Relaxed structures from a DFT study of a P vacancy near the interface of Al2O3 on In-terminated InP(001)

They can include metastable forms and reference structures, such as a clean host or a free molecule. Learned potentials proposed many of the starting structures, and made any amorphous part.

A periodic cell (Al58H2In56O98P47, charge +2, net moment 1 μB), relaxed in HSE06:
261
Lattice="11.8136 0 0 0 11.8136 0 0.3338 0.4991 31.6408" pbc="T T T"
In 6.387 5.513 0.024
H 4.251 1.543 0.06
O 7.31 10.588 0.156
In 0.199 11.683 0.215
In 5.713 0.21 0.275
In 2.704 2.849 0.344
In 9.07 3.097 0.402
In 11.512 5.805 0.499
In 8.632 9.164 0.817
In 2.889 9.075 0.939
P 4.435 4.476 1.441
P 7.429 1.648 1.665
P 7.389 7.194 1.733
P 1.375 7.329 1.813
P 1.289 1.472 1.881
O 10.211 4.32 1.863
P 10.457 10.468 1.872
P 4.521 10.545 2.041
In 5.885 3.082 3.118
In 3.033 5.907 3.14
In 8.857 0.15 3.211
In 11.623 3.092 3.182
In 8.998 5.799 3.157
In 5.946 8.83 3.288
In 11.828 8.905 3.344
In 2.894 0.135 3.401
P 1.457 4.492 4.588
P 7.396 4.484 4.647
P 4.467 1.639 4.694
P 10.277 1.606 4.733
P 4.411 7.402 4.695
P 10.333 7.374 4.685
P 7.433 10.398 4.656
P 1.467 10.398 4.797
In 5.935 11.903 6.142
In 11.8 0.125 6.202
In 2.945 3.072 6.161
In 8.819 3.056 6.228
In 5.96 5.99 6.165
In 11.871 5.974 6.173
In 2.984 8.926 6.217
In 8.886 8.932 6.166
P 1.489 1.6 7.644
P 4.442 4.545 7.623
P 10.353 4.534 7.641
P 7.398 7.494 7.644
P 4.459 10.445 7.635
P 10.337 10.433 7.641
P 7.372 1.559 7.67
P 1.492 7.47 7.663
In 5.913 3.082 9.13
In 11.835 3.079 9.142
In 2.999 6.023 9.137
In 8.905 6.042 9.125
In 5.936 8.988 9.137
In 11.834 8.982 9.129
In 2.982 11.939 9.12
In 8.885 11.923 9.145
P 4.44 1.62 10.6
P 10.367 1.598 10.61
P 1.488 4.588 10.601
P 7.41 4.579 10.582
P 4.47 7.502 10.608
P 10.37 7.514 10.613
P 1.482 10.483 10.589
P 7.407 10.463 10.616
In 2.958 8.988 12.035
In 2.972 3.124 12.063
In 8.912 3.131 12.058
In 5.978 6.064 12.109
In 11.855 6.066 12.121
In 8.896 8.994 12.087
In 5.966 12.001 12.074
In 11.848 11.958 12.122
P 4.446 10.482 13.449
P 7.439 1.698 13.538
P 4.467 4.582 13.545
P 1.487 1.703 13.557
P 10.378 4.581 13.589
P 7.475 7.519 13.612
P 1.503 7.576 13.594
P 10.333 10.481 13.578
In 5.985 9.122 14.938
In 3.029 12.008 14.893
In 5.937 3.129 15.045
In 3.009 6.069 15.009
In 8.909 12.047 15.027
In 11.837 3.146 15.127
In 8.95 6.026 15.135
In 11.77 8.996 15.089
P 4.621 1.444 16.442
P 4.597 7.55 16.413
P 1.4 10.712 16.362
P 7.271 10.728 16.441
P 10.39 1.615 16.607
P 7.41 4.554 16.61
P 1.561 4.658 16.55
P 10.481 7.42 16.704
In 2.964 9.091 17.427
In 8.81 9.093 17.52
In 3.042 2.92 17.651
In 6.323 6.428 17.942
In 0.324 0.461 18.143
In 8.828 2.964 18.108
In 6.038 0.348 18.437
In 0.474 6.154 18.387
O 1.49 7.935 18.365
O 7.281 8.106 18.593
O 1.491 2.05 18.796
O 7.742 1.417 19.139
O 4.397 3.339 19.167
H 9.617 4.003 19.242
O 2.69 10.137 19.281
O 8.622 10.23 19.335
O 3.375 6.029 19.667
Al 1.306 9.002 19.732
O 4.316 0.707 19.767
O 5.63 10.278 19.801
O 0.677 4.642 19.898
Al 7.126 9.31 19.89
Al 4.571 4.846 19.997
O 6.056 5.835 19.962
O 11.428 9.388 19.994
O 11.498 11.831 20.065
Al 1.098 2.963 20.239
Al 10.084 10.673 20.299
Al 3.96 10.868 20.3
O 11.718 7.003 20.646
Al 4.349 2.267 20.741
Al 7.942 1.472 20.942
O 11.392 2.514 21.035
O 6.228 2.234 21.131
Al 3.068 6.853 21.125
O 2.257 8.374 21.103
O 9.5 0.492 21.327
O 2.558 2.989 21.253
Al 0.433 5.551 21.38
O 7.142 8.263 21.379
Al 6.178 6.747 21.511
Al 10.961 8.383 21.5
O 4.728 4.068 21.599
O 9.559 9.568 21.593
Al 11.347 0.82 21.741
O 8.516 3.116 21.688
O 3.144 10.722 21.973
Al 10.238 3.319 22.142
Al 6.679 3.731 22.105
O 2.096 5.708 22.136
O 4.523 6.982 22.134
O 7.292 12.047 22.169
O 4.249 1.242 22.352
O 10.925 4.95 22.41
O 6.922 5.496 22.546
O 1.184 0.969 22.559
Al 3.038 4.136 22.604
Al 2.137 9.325 22.605
O 9.854 7.443 22.687
Al 8.452 8.614 22.653
O 0.325 9.121 22.678
Al 5.931 1.172 22.792
Al 2.813 0.406 22.98
Al 8.924 11.615 23.016
O 10.81 11.541 23.206
O 10.918 2.43 23.512
O 6.496 2.766 23.576
Al 10.28 6.069 23.668
O 1.581 3.81 23.821
O 2.843 8.172 23.793
O 8.502 10.045 23.829
O 4.1 4.858 23.872
Al 3.78 6.651 23.902
Al 11.753 10.3 23.95
Al 0.963 2.127 23.952
O 7.573 7.763 24.051
O 8.79 1.17 24.23
Al 7.324 6.035 24.21
O 1.76 10.415 24.223
O 2.736 1.345 24.523
O 8.957 5.234 24.477
O 6.092 0.534 24.562
O 11.695 6.416 24.7
Al 7.279 1.831 24.815
O 5.197 6.886 24.927
Al 1.173 5.157 24.954
Al 10.25 1.771 25.14
Al 8.191 9.03 25.241
Al 2.362 9.068 25.24
Al 4.984 4.851 25.418
O 10.991 9.643 25.405
O 12.023 1.556 25.451
O 6.772 4.909 25.463
O 2.607 6.007 25.492
O 6.327 9.657 25.703
O 9.438 7.64 25.809
Al 11.378 7.858 25.933
Al 3.627 1.619 26.018
Al 8.479 4.199 25.955
Al 5.329 8.237 26.048
Al 5.97 11.371 26.002
O 4.559 3.194 26.143
O 10.17 3.418 26.072
O 7.762 2.568 26.303
O 1.251 8.408 26.409
O 3.703 8.919 26.351
O 9.733 0.561 26.563
O 0.982 4.436 26.577
O 4.504 12.033 26.724
O 8.619 9.822 26.848
Al 10.321 10.632 26.841
Al 0.709 1.163 27.045
O 4.517 5.534 27.132
Al 2.573 5.271 27.239
O 12.08 11.336 27.233
O 2.35 1.667 27.296
Al 9.37 6.69 27.274
O 6.54 7.581 27.263
Al 11.36 3.753 27.358
O 11.118 6.75 27.395
O 6.849 12.131 27.364
O 8.716 5.097 27.53
Al 8.37 1.244 27.607
Al 2.623 8.277 27.787
Al 4.826 3.825 27.88
Al 7.663 8.818 27.96
O 11.546 2.161 28.18
Al 5.578 6.427 28.338
O 1.934 6.631 28.282
O 10.894 9.518 28.316
O 3.097 3.986 28.407
Al 5.321 0.604 28.478
O 4.285 7.864 28.521
O 6.268 4.69 28.639
O 8.832 7.658 28.624
O 4.868 2.288 28.678
O 8.793 2.64 28.774
Al 12.084 6.343 28.794
Al 0.413 10.56 28.77
Al 3.054 2.118 28.894
O 1.996 9.696 28.851
Al 7.982 4.212 28.97
O 11.664 4.614 28.959
O 9.031 12.035 29.104
O 6.74 9.638 29.185
O 3.629 12.118 29.278
Al 10.379 1.398 29.417
Al 10.135 8.474 29.506
Al 5.337 8.646 29.719
O 11.685 11.877 29.886
O 6.351 12.121 29.903
O 6.03 7.039 30.027
Al 3.037 10.663 29.956
Al 7.825 11 30.023
O 11.351 7.294 30.115
Al 0.5 3.52 30.244
O 1.944 2.458 30.253
O 9.192 9.585 30.419
O 8.197 4.746 30.695
O 4.247 9.577 30.674
O 10.85 2.553 30.807
O 1.109 4.672 31.437
O 2.056 10.856 31.396

A periodic cell (Al58H2In56O98P47, charge +1), relaxed in HSE06:
261
Lattice="11.8136 0 0 0 11.8136 0 0.3338 0.4991 31.6408" pbc="T T T"
H 4.268 1.6 0.049
In 6.391 5.548 0.041
In 9.21 3.389 0.193
O 7.347 10.607 0.163
In 0.259 11.806 0.165
In 5.797 0.267 0.295
In 2.742 2.866 0.371
In 11.345 5.437 0.558
In 8.691 9.2 0.823
In 2.819 9.033 0.952
P 4.457 4.528 1.481
P 7.55 1.805 1.559
P 1.256 7.25 1.748
P 7.503 7.197 1.772
P 10.516 10.545 1.837
P 1.319 1.54 1.948
P 4.518 10.525 1.989
O 10.66 4.755 2.54
In 8.905 0.263 3.128
In 5.969 3.121 3.082
In 3.016 5.972 3.129
In 0.04 8.936 3.306
In 6.012 8.875 3.261
In 2.953 0.163 3.385
In 11.778 3.187 3.422
In 9.085 5.898 3.386
P 7.494 10.483 4.619
P 4.539 1.674 4.68
P 7.415 4.513 4.706
P 4.449 7.458 4.674
P 10.317 1.628 4.772
P 1.617 4.572 4.752
P 10.398 7.525 4.814
P 1.51 10.425 4.78
In 5.988 0.128 6.124
In 11.847 0.144 6.202
In 3.075 3.095 6.218
In 0.119 6.05 6.226
In 5.975 6.04 6.169
In 3.03 8.972 6.204
In 8.909 9.056 6.204
In 8.858 3.082 6.255
P 7.426 7.555 7.645
P 4.504 10.491 7.636
P 1.543 1.63 7.651
P 7.405 1.588 7.699
P 4.516 4.593 7.687
P 10.394 4.58 7.659
P 1.558 7.538 7.71
P 10.384 10.501 7.695
In 3.02 0.155 9.124
In 11.878 3.11 9.136
In 8.93 6.09 9.117
In 5.963 9.028 9.14
In 8.919 0.16 9.175
In 5.971 3.115 9.164
In 3.038 6.061 9.163
In 11.871 9.026 9.152
P 10.407 1.646 10.632
P 4.472 1.651 10.616
P 1.517 4.618 10.615
P 7.456 4.625 10.606
P 4.507 7.543 10.632
P 10.397 7.549 10.625
P 1.519 10.525 10.614
P 7.435 10.496 10.632
In 2.981 9.015 12.046
In 5.988 0.212 12.082
In 2.996 3.149 12.069
In 8.946 3.168 12.073
In 6.005 6.094 12.121
In 11.874 6.091 12.123
In 8.917 9.021 12.094
In 11.873 11.99 12.133
P 7.462 1.727 13.543
P 4.466 10.507 13.461
P 1.508 1.734 13.573
P 4.487 4.61 13.553
P 10.402 4.612 13.608
P 7.498 7.546 13.628
P 1.519 7.6 13.603
P 10.352 10.508 13.587
In 5.994 9.138 14.944
In 3.041 12.026 14.896
In 8.918 0.253 15.029
In 5.95 3.148 15.045
In 3.016 6.085 15.012
In 11.849 3.166 15.136
In 8.962 6.047 15.145
In 11.778 9.01 15.092
P 4.628 1.465 16.442
P 4.602 7.566 16.418
P 1.409 10.725 16.361
P 7.277 10.746 16.444
P 10.396 1.631 16.61
P 7.421 4.568 16.614
P 1.565 4.68 16.559
P 10.488 7.438 16.714
In 2.962 9.099 17.43
In 8.806 9.101 17.52
In 3.032 2.926 17.643
In 6.319 6.43 17.941
In 0.317 0.457 18.14
In 8.829 2.971 18.113
In 6.03 0.353 18.429
In 0.469 6.162 18.402
O 1.483 7.946 18.361
O 7.279 8.107 18.589
O 1.484 2.047 18.787
O 7.739 1.418 19.127
O 4.385 3.339 19.16
H 9.609 4.011 19.251
O 2.676 10.143 19.285
O 8.605 10.233 19.334
O 3.34 6.018 19.669
Al 1.293 9.011 19.729
O 4.302 0.702 19.754
O 5.615 10.271 19.797
O 0.659 4.629 19.895
Al 7.112 9.307 19.889
Al 4.546 4.844 19.994
O 6.026 5.84 19.954
O 11.409 9.376 19.989
O 11.488 11.818 20.058
Al 1.081 2.951 20.233
Al 10.07 10.666 20.297
Al 3.95 10.866 20.301
O 11.692 6.982 20.63
Al 4.336 2.261 20.73
Al 7.929 1.459 20.93
O 11.373 2.501 21.02
O 6.213 2.219 21.112
Al 3.04 6.843 21.128
O 2.233 8.366 21.099
O 2.543 2.975 21.243
O 9.486 0.477 21.314
Al 0.407 5.534 21.377
O 7.116 8.253 21.373
Al 6.146 6.739 21.512
Al 10.937 8.365 21.49
O 4.711 4.053 21.589
O 9.534 9.553 21.584
Al 11.329 0.809 21.738
O 8.497 3.1 21.676
O 3.128 10.707 21.973
Al 10.218 3.301 22.132
Al 6.655 3.714 22.095
O 2.066 5.695 22.134
O 4.493 6.965 22.133
O 7.274 12.021 22.14
O 4.235 1.225 22.332
O 10.897 4.933 22.403
O 1.169 0.953 22.539
O 6.895 5.479 22.531
Al 3.011 4.12 22.599
Al 8.427 8.594 22.646
Al 2.111 9.312 22.607
O 9.827 7.422 22.668
O 0.299 9.096 22.668
Al 5.916 1.145 22.774
Al 2.798 0.396 22.965
Al 8.906 11.584 22.998
O 10.793 11.51 23.185
O 10.897 2.398 23.491
O 6.475 2.737 23.555
Al 10.241 6.051 23.661
O 1.548 3.786 23.799
O 2.814 8.157 23.788
O 8.476 10.02 23.82
Al 0.941 2.101 23.939
O 4.07 4.833 23.865
Al 3.727 6.623 23.919
Al 11.72 10.267 23.947
O 7.548 7.737 24.038
O 8.776 1.142 24.198
Al 7.286 6.011 24.201
O 1.724 10.387 24.222
O 6.086 0.499 24.535
O 2.717 1.326 24.505
O 8.919 5.204 24.453
O 11.655 6.392 24.689
Al 7.267 1.799 24.787
Al 1.128 5.131 24.934
O 5.164 6.865 24.915
Al 10.224 1.741 25.133
Al 2.324 9.04 25.243
Al 8.16 9.002 25.237
O 11.999 1.508 25.422
Al 4.95 4.823 25.413
O 6.733 4.881 25.442
O 10.947 9.605 25.389
O 2.554 5.996 25.455
O 6.297 9.631 25.677
O 9.404 7.607 25.805
Al 8.452 4.172 25.938
Al 11.34 7.823 25.943
Al 3.608 1.583 26.007
Al 5.296 8.216 26.036
Al 5.962 11.348 25.988
O 4.517 3.168 26.124
O 10.151 3.394 26.056
O 7.745 2.541 26.262
O 3.667 8.883 26.348
O 1.211 8.382 26.409
O 9.701 0.528 26.539
O 0.954 4.395 26.548
O 4.495 12.004 26.693
O 8.577 9.792 26.841
Al 10.281 10.597 26.831
Al 0.691 1.102 27.011
O 4.433 5.513 27.106
Al 2.52 5.236 27.227
O 12.055 11.277 27.199
O 2.33 1.602 27.279
Al 9.334 6.66 27.276
O 6.49 7.565 27.258
Al 11.342 3.707 27.354
O 11.084 6.689 27.391
O 6.84 12.106 27.354
O 8.65 5.081 27.495
Al 8.356 1.239 27.613
Al 2.593 8.234 27.791
Al 4.753 3.793 27.863
Al 7.622 8.792 27.965
O 11.518 2.094 28.128
Al 5.513 6.407 28.332
O 1.889 6.593 28.268
O 10.86 9.465 28.287
O 3.03 3.931 28.394
Al 5.331 0.572 28.48
O 4.243 7.831 28.524
O 4.838 2.251 28.649
O 6.173 4.677 28.575
O 8.794 7.635 28.617
O 8.68 2.643 28.737
Al 0.403 10.482 28.73
Al 12.043 6.306 28.817
Al 3.038 2.034 28.886
Al 7.87 4.196 28.918
O 1.985 9.65 28.852
O 11.681 4.551 28.957
O 9.046 12.013 29.086
O 6.703 9.628 29.184
O 3.647 12.049 29.246
Al 10.462 1.27 29.414
Al 10.106 8.436 29.507
Al 5.302 8.623 29.722
O 11.721 11.781 29.854
O 6.368 12.124 29.909
O 5.996 7.024 30.02
Al 3.021 10.63 29.967
Al 7.826 10.987 30.027
O 11.302 7.26 30.111
Al 0.551 3.442 30.226
O 1.94 2.313 30.253
O 9.164 9.566 30.408
O 8.03 4.776 30.591
O 4.208 9.527 30.688
O 10.946 2.409 30.756
O 1.254 4.575 31.398
O 2.069 10.89 31.411

A periodic cell (Al58H2In56O98P47, charge +1), relaxed in HSE06:
261
Lattice="11.8136 0 0 0 11.8136 0 0.3338 0.4991 31.6408" pbc="T T T"
In 6.417 5.496 0.031
O 7.376 10.502 0.155
In 0.125 11.638 0.22
In 5.905 0.156 0.369
In 9.34 3.24 0.436
In 2.97 2.557 0.471
In 10.905 6.208 0.521
In 8.69 9.025 0.791
In 2.934 9.099 0.972
P 4.468 4.436 1.462
P 7.548 1.729 1.621
P 1.434 7.287 1.676
P 7.31 7.194 1.793
P 1.234 1.477 1.891
P 10.45 10.406 1.883
P 4.54 10.602 2.077
O 9.965 4.111 2.363
In 5.956 3.069 3.131
In 3.015 5.926 3.105
In 8.865 0.146 3.185
In 8.974 5.804 3.216
In 11.589 3.103 3.285
In 0.099 8.817 3.268
In 5.907 8.831 3.31
In 2.861 0.148 3.422
P 1.476 4.502 4.612
P 4.476 1.64 4.694
P 7.367 4.494 4.721
P 4.39 7.382 4.722
P 10.357 7.391 4.688
P 7.434 10.396 4.653
P 10.283 1.533 4.787
P 1.459 10.365 4.792
In 5.933 11.89 6.133
In 8.818 3.03 6.224
In 2.955 3.072 6.162
In 5.928 5.982 6.2
In 11.868 5.975 6.176
In 2.975 8.913 6.219
In 8.9 8.932 6.151
In 11.802 11.884 6.224
P 1.495 1.582 7.644
P 10.353 4.518 7.645
P 7.404 7.493 7.646
P 4.458 10.434 7.641
P 7.364 1.543 7.684
P 4.424 4.533 7.664
P 1.485 7.464 7.686
P 10.331 10.406 7.677
In 5.911 3.066 9.136
In 11.837 3.062 9.131
In 8.902 6.03 9.114
In 5.94 8.979 9.131
In 11.828 8.962 9.148
In 2.984 11.928 9.118
In 8.878 11.911 9.148
In 2.983 6.016 9.153
P 4.437 1.606 10.613
P 10.366 1.588 10.614
P 1.476 4.571 10.615
P 7.409 4.57 10.587
P 4.47 7.495 10.615
P 10.362 7.493 10.63
P 1.481 10.474 10.599
P 7.402 10.451 10.628
In 2.957 8.979 12.034
In 2.968 3.112 12.063
In 8.911 3.122 12.054
In 11.846 6.048 12.127
In 5.975 6.053 12.106
In 8.89 8.98 12.089
In 11.844 11.948 12.12
In 5.962 11.988 12.077
P 7.437 1.689 13.541
P 4.463 4.572 13.548
P 4.44 10.47 13.457
P 1.481 1.694 13.564
P 10.371 4.566 13.601
P 7.47 7.507 13.618
P 1.499 7.565 13.597
P 10.329 10.47 13.582
In 5.98 9.111 14.937
In 3.022 11.998 14.892
In 5.934 3.119 15.041
In 3.003 6.059 15.006
In 8.905 12.038 15.024
In 11.831 3.132 15.13
In 8.942 6.014 15.136
In 11.765 8.984 15.085
P 4.613 1.438 16.442
P 4.591 7.54 16.413
P 1.393 10.702 16.362
P 7.263 10.722 16.44
P 10.384 1.601 16.612
P 7.403 4.543 16.613
P 1.554 4.651 16.551
P 10.473 7.411 16.705
In 2.96 9.083 17.422
In 8.805 9.087 17.514
In 3.035 2.915 17.648
In 6.316 6.419 17.938
In 0.321 0.449 18.144
In 8.822 2.954 18.108
In 6.026 0.343 18.431
In 0.464 6.148 18.383
O 1.487 7.926 18.359
O 7.274 8.099 18.585
O 1.485 2.041 18.793
O 7.729 1.412 19.137
O 4.391 3.331 19.164
H 9.612 3.994 19.24
O 2.681 10.135 19.276
O 8.612 10.226 19.328
O 3.369 6.019 19.661
Al 1.3 8.996 19.723
O 4.307 0.701 19.768
O 5.62 10.271 19.794
O 0.67 4.634 19.895
Al 7.116 9.305 19.879
Al 4.565 4.837 19.993
O 6.05 5.826 19.958
O 11.42 9.38 19.976
O 11.495 11.824 20.067
Al 1.091 2.956 20.235
Al 10.076 10.671 20.292
Al 3.951 10.863 20.298
O 11.717 6.996 20.635
Al 4.337 2.258 20.742
Al 7.924 1.465 20.939
O 11.384 2.507 21.028
O 6.213 2.227 21.128
Al 3.063 6.844 21.119
O 2.258 8.367 21.09
O 2.553 2.983 21.245
O 9.484 0.486 21.314
Al 0.426 5.543 21.376
O 7.133 8.256 21.366
Al 6.169 6.739 21.509
Al 10.955 8.377 21.486
O 4.72 4.062 21.595
O 9.555 9.56 21.578
Al 11.341 0.817 21.741
O 8.503 3.109 21.682
O 3.143 10.716 21.97
Al 10.226 3.313 22.135
Al 6.667 3.723 22.104
O 2.089 5.701 22.129
O 4.514 6.97 22.127
O 7.275 12.042 22.167
O 4.232 1.235 22.359
O 10.911 4.943 22.398
O 6.915 5.487 22.54
O 1.182 0.965 22.563
Al 3.034 4.129 22.599
Al 8.444 8.608 22.638
Al 2.139 9.317 22.593
O 9.844 7.436 22.665
O 0.326 9.12 22.655
Al 5.913 1.16 22.801
Al 2.804 0.388 23.004
Al 8.914 11.611 23.004
O 10.804 11.533 23.183
O 10.908 2.422 23.501
O 6.482 2.753 23.569
Al 10.266 6.067 23.657
O 1.574 3.806 23.8
O 2.841 8.171 23.783
O 8.487 10.042 23.804
Al 0.954 2.128 23.948
O 4.097 4.843 23.871
Al 3.766 6.639 23.908
Al 11.754 10.298 23.926
O 7.561 7.763 24.032
O 8.787 1.162 24.211
Al 7.312 6.034 24.207
O 1.763 10.414 24.206
O 2.732 1.335 24.547
O 8.949 5.234 24.472
O 6.077 0.528 24.579
O 11.695 6.422 24.662
Al 7.277 1.818 24.803
Al 1.162 5.16 24.928
O 5.204 6.885 24.9
Al 10.236 1.775 25.143
Al 8.174 9.033 25.22
Al 2.354 9.061 25.234
O 12.015 1.568 25.443
Al 4.992 4.834 25.413
O 10.974 9.638 25.36
O 6.77 4.901 25.452
O 2.597 6.021 25.454
O 6.304 9.669 25.698
O 9.426 7.646 25.777
Al 11.365 7.86 25.911
Al 8.476 4.192 25.963
Al 5.326 8.232 26.029
Al 5.951 11.385 26.042
Al 3.618 1.623 26.052
O 10.173 3.421 26.066
O 4.57 3.186 26.152
O 7.767 2.561 26.272
O 3.696 8.894 26.343
O 1.234 8.418 26.399
O 9.72 0.561 26.549
O 0.994 4.424 26.539
O 8.597 9.833 26.811
Al 10.305 10.634 26.791
O 4.48 12.035 26.769
Al 0.722 1.146 27.024
O 4.523 5.548 27.104
Al 2.575 5.281 27.204
Al 9.358 6.679 27.237
O 6.525 7.583 27.244
O 0.294 11.313 27.152
O 2.337 1.704 27.326
Al 11.387 3.718 27.343
O 11.108 6.704 27.326
O 6.822 12.158 27.398
O 8.688 5.102 27.523
Al 8.354 1.264 27.622
Al 2.64 8.27 27.794
Al 4.831 3.843 27.885
Al 7.646 8.824 27.93
O 11.528 2.107 28.15
O 1.929 6.628 28.244
O 10.885 9.515 28.208
Al 5.574 6.441 28.348
O 3.1 4.021 28.372
Al 5.296 0.64 28.55
O 4.285 7.857 28.538
O 8.825 7.668 28.57
O 4.844 2.328 28.727
O 8.702 2.65 28.749
O 6.253 4.717 28.654
Al 12.071 6.327 28.739
Al 0.45 10.497 28.669
O 2.037 9.697 28.836
Al 3.005 2.224 28.938
O 11.7 4.583 28.919
Al 7.972 4.225 29
O 9.035 12.002 29.075
O 6.738 9.639 29.166
O 3.568 12.198 29.337
Al 10.459 1.231 29.395
Al 10.135 8.496 29.419
Al 5.336 8.657 29.736
O 11.755 11.761 29.822
O 6.041 7.053 30.039
O 11.375 7.368 29.974
Al 3.02 10.704 29.989
Al 7.839 10.968 30.018
O 6.352 12.107 29.954
O 1.941 2.741 30.343
Al 12.122 3.521 30.337
O 9.21 9.579 30.372
O 8.241 4.768 30.713
O 4.258 9.623 30.665
O 10.859 2.278 30.793
O 2.071 10.89 31.445
H 4.634 1.92 31.626
O 11.617 4.632 31.604
